B20 cobalt monosilicide, C(i) | DFT-PBEsol | C binding energy (one added atom) -4.26 eV | change in cell volume induced by one extra carbon atom 9.0 Å3 | change in the cell's net magnetic moment due to a single carbon interstitial 0.00 μ_B